crystal, case, method, remark, result
pristine TiN(100), "full inhibitor layer of acetone (bound by acetone → C3H5O* + ½ H2), lateral cell area 1.78 nm², 3.4 molecules per square nanometre", r2SCAN+rVV10, -, "largest pinhole diameter after desorption of the least strongly bound molecule 4.0 angstrom; A_vdW/A_surface, with A_vdW the area covered by the molecules' van der Waals spheres 0.78; diameter of the largest gap in the layer 1.4 angstrom; mean top-atom height of the adsorbed molecules above the surface 4.1 angstrom"
non-crystalline HfO2 with an areal fluorine density of 6.7 atoms nm⁻², "HfCl4 adsorbed on a full inhibitor layer of aniline (bound by aniline → aniline*; 3.3 per nm²), 1.19 nm² surface unit cell, gas-phase pressure of 10 Pa", transition-state theory on ωB97M-V//r2SCAN+rVV10, not checked against measurements; one patch of a glass that a learned potential made; the slab has a lower form; with estimated vibrations, "common logarithm of the fraction of sites occupied by the intact molecule at equilibrium at 250 °C, disregarding reactions -7.4"
"La2O3(0001) (hexagonal, hydroxylated, 10.0 OH/nm²)", "HfCl4 adsorbed on a full inhibitor layer of aniline (bound by aniline + OH* → C6H6N* + H2O; 3.3 per nm²), A = 1.20 nm² per cell", r2SCAN+rVV10, "the slab has a lower form; the surface has many forms, and lower ones may exist", "minimum Hf(molecule)–C(inhibitor) distance 2.54 angstrom; vertical position of the precursor's Hf atom relative to the topmost non-hydrogen atom of the unperturbed layer, positive above -0.7 angstrom; net molecular charge in the adsorbed state (Bader partitioning) -0.26 e"
bare Ru(0001), "reaction Ru(acac)3 → Ru(acac)2* + acac* (Ru(acac)3 = tris(acetylacetonato)ruthenium) at a full inhibitor layer of (dimethylamino)trimethylsilane (bound by SiMe3(NMe2) → SiC5H14N* + ½ H2; 1.9 per nm²), 1.57 nm² cell", rev-vdW-DF2//r2SCAN+rVV10, "not checked against measurements; from a constrained structure, not a true saddle; the inhibitors move aside, over an unknown barrier", "transition-state energy relative to the separated reactants 3.46 eV; activation barrier from the adsorbed state 4.30 eV; transition-state energy difference between the inhibited and uninhibited surfaces (inhibited − uninhibited, each at its best site) 6.58 eV"